First-principles data

The [011]-oriented step edge on the (100) face of TiN in Fm-3m, no. 225 (vicinal (7 -1 1), terrace width = 10.4 Å, step height = 1 layer, unreconstructed, minimum-energy edge termination (PBEsol, midpoint μ), CN_min = 3 (N), N excess vs bulk + terraces = 0.5 atoms/period) was studied in PBEsol (remark: such dipoles came out smaller than the few measured ones), where its step-edge dipole p_step per unit cell along the step (positive if the work function drops) equals -0.600 D.
Within PBEsol, the [001]-oriented step edge on the (110) face of AlRu in Pm-3m, no. 221 (vicinal (430), terrace width = 14.7 Å, step height = 1 layer, unreconstructed, minimum-energy edge termination (PBEsol, midpoint μ), CN_min = 8 (Al), Al excess vs bulk + terraces = 0.5 atoms/period) (remark: such dipoles came out smaller than the few measured ones) is found to have a step-edge dipole p_step per unit cell along the step (positive if the work function drops) of 0.209 D.
Within LDA on rescaled PBEsol geometries, the [1-10]-oriented step edge on the (110) face of AlNi in Pm-3m, no. 221 (unreconstructed monolayer-high step on vicinal (4 4 -1) with 11.4 Å wide terraces, second most favorable edge termination in PBEsol at the midpoint of the chemical potential range, 7-fold Ni as its least coordinated atom, Al-deficient by 0.5 atoms per step repeat compared with bulk plus terraces) (remark: such dipoles came out smaller than the few measured ones) is found to have a step-edge dipole p_step per unit cell along the step (positive if the work function drops) of 0.088 D.
The [3-31]-oriented step edge on the (110) face of WSi2 (C11b structure, unreconstructed, one layer high, from the vicinal (2 1 -3) surface with terraces 3.4 Å wide) was studied in RPBE on rescaled PBEsol geometries (remark: such dipoles came out smaller than the few measured ones), where its step-edge dipole p_step per unit cell along the step (positive if the work function drops) equals 0.007 D.
The non-close-packed step running along [11-2] on the (111) surface of Cu in Fm-3m, no. 225 (vicinal model: unreconstructed (354), single-height steps, terrace width = 10.1 Å) was studied in RPBE on rescaled PBEsol geometries (remark: such dipoles came out smaller than the few measured ones), where its step-edge dipole p_step per unit cell along the step (positive if the work function drops) equals 0.260 D.
Within RPBE on rescaled PBEsol geometries, the A-type step on the (111) surface of NiSi2 (fluorite-type, stepped (335) surface, no reconstruction, full Si-Ni-Si terrace termination, terrace width = 12.1 Å, step height = 1 layer, minimum-energy edge (PBEsol, mid-range μ), CN_min = 5 (Si), stoichiometric) (remark: such dipoles came out smaller than the few measured ones) is found to have a step-edge dipole p_step per unit cell along the step (positive if the work function drops) of -0.246 D.
The open step along [11-2] on the (111) surface of CoSi2 (fluorite structure, unreconstructed, terrace ending in a whole Si-Co-Si layer, one layer high, from the vicinal (375) surface with terraces 9.4 Å wide, third lowest-energy edge termination in PBEsol at midway chemical potentials, whose least coordinated atom is Co with 4 neighbours, with 1 fewer Si atom per period than the crystal and its terraces would have) was studied in r²SCAN+rVV10 on rescaled PBEsol geometries (remark: such dipoles came out smaller than the few measured ones), where its step-edge dipole p_step per unit cell along the step (positive if the work function drops) equals 0.867 D.
Within PBEsol, the [011]-oriented step edge on the (100) face of Rh in Fm-3m, no. 225 (vicinal model: unreconstructed (7 -1 1), single-height steps, terrace width = 9.3 Å) (remark: such dipoles came out smaller than the few measured ones) is found to have a step-edge dipole p_step per unit cell along the step (positive if the work function drops) of 0.102 D.